DFT results

With LC-ωPBE-D3(BJ)/SMD//B3LYP-D4, we obtain for the aqueous cleavage of the Si-N bond of Si(NH2)2(OH)-NHSiH3 (a cluster model of silicon nitride) by HF with HCl (3 further explicit waters, etchant at 1 mol/L, its parts already together, associative path) (remark: this method missed its lab check; probably overstates the barrier, as another protonated group would leave first; ωB97M-V's Si-N barriers are far below those from measured etch rates) an activation free energy at 25 °C (largest rise from the reactants or any earlier minimum) of 40.0 kJ mol⁻¹ and a log10 k (Eyring, per bond, k in s⁻¹, 25 °C, 1 M preassociated etchant) of 5.8. Calculations on B-N bond breaking by HF(aq) in SiBN modeled as a B(OH)2-NHSiH3 cluster (plus 3 explicit H2O, etchant conc. 1 M, proceeding associatively) with ωB97M-V/C-PCM//B3LYP-D4 (remark: this method missed its lab check) yield an activation free energy at 25 °C (largest rise from the reactants or any earlier minimum) of 80.4 kJ mol⁻¹ and a log10(k_Eyring/s⁻¹) per bond at 25 °C with 1 mol/L etchant of -1.3. With LC-ωPBE-D3(BJ)/SMD//B3LYP-D4, we obtain for OH⁻-induced Si–H bond rupture in SiH(SiH3)2-H (a molecular model of silicon) in aqueous media (plus 6 explicit H2O, etchant conc. 1 M, proceeding associatively) (remark: this method missed its lab check) an activation free energy at 25 °C (largest rise from the reactants or any earlier minimum) of 68.9 kJ mol⁻¹ and a log10(k_Eyring/s⁻¹) per bond at 25 °C with 1 mol/L etchant of 0.7. With LC-ωPBE-D3(BJ)/SMD//B3LYP-D4, we obtain for the splitting of the silicon–hydrogen bond of Si(SiH3)(OH)2–H (a cluster mimicking silicon) by HF dissolved in water (plus 3 explicit H2O, etchant conc. 1 M, proceeding associatively) (remark: this method missed its lab check) an activation free energy at 25 °C (largest rise from the reactants or any earlier minimum) of 68.3 kJ mol⁻¹ and a log10(k_Eyring/s⁻¹) per bond at 25 °C with 1 mol/L etchant of 0.8. With ωB97M-V/SMD//B3LYP-D4, we obtain for the Ge(SiH3)(OH)2-SiH3 + H2O2 reaction in water (Ge–Si bond oxidation, cluster model of SiGe) (3 additional explicit waters, etchant concentration 1 mol L⁻¹, via a stepwise oxidation mechanism, not the lowest route located) (remark: this method missed its lab check; ωB97M-V's barriers for Ge and SiGe are far above those from measured etch rates) an activation free energy at 25 °C (largest rise from the reactants or any earlier minimum) of 92.1 kJ mol⁻¹. With ωB97M-V/C-PCM//B3LYP-D4, we obtain for the aqueous wet-etch step in which water breaks the Ge-H bond of the germanium model cluster GeH(GeH3)2-H (microsolvated by 2 additional waters, in pure water, direct adduct-free channel) (remark: this method missed its lab check; ωB97M-V's barriers for Ge and SiGe are far above those from measured etch rates) an activation free energy at 25 °C (largest rise from the reactants or any earlier minimum) of 262.2 kJ mol⁻¹ and a log10 of the per-bond transition state theory rate in s⁻¹ at 25 °C in pure H2O of -33.1. With ωB97M-V/SMD//B3LYP-D4, we obtain for the aqueous cleavage of the P-O bond of PO(OH)2-OPO(OH)2 (a cluster model of phosphosilicate glass) by HF with H3O⁺ (3 additional explicit water molecules, 1 M preassociated etchant, associative pathway) (remark: this method missed its lab check) an activation free energy at 25 °C (largest rise from the reactants or any earlier minimum) of 77.3 kJ mol⁻¹ and a log10 k (Eyring, per bond, k in s⁻¹, 25 °C, 1 M preassociated etchant) of -0.7. With LC-ωPBE-D3(BJ)/SMD//B3LYP-D4, we obtain for the reaction of HF2⁻ with the SiGe oxide model cluster Ge(OH)3-OSi(OH)3 in water that breaks the Ge–O bond (plus 3 explicit H2O, etchant conc. 1 M, proceeding associatively) (remark: this method missed its lab check) a largest free energy barrier at 25 °C measured from the reactants or any preceding on- or off-pathway minimum of 31.5 kJ mol⁻¹ and a log10(k_Eyring/s⁻¹) per bond at 25 °C with 1 mol/L etchant of 7.3.